First-principles data

Q: What does r²SCAN give for ZrTi3C2Sb2 [#156]?
A: The formation energy is -0.79 eV/atom.